DFT results

Q: What does rev-vdW-DF2//r2SCAN+rVV10 give for the removal of one surface atom as GeF4(g) on partially F-substituted Ge(111):H (one H per top Ge atom, 7.2 H nm⁻² exchanged for F) (1.25 nm² cell) (remark: not checked against measurements; an upper bound)?
A: The minimum removal energy over the sites sampled, any ligands coming from the surface is 2.96 eV.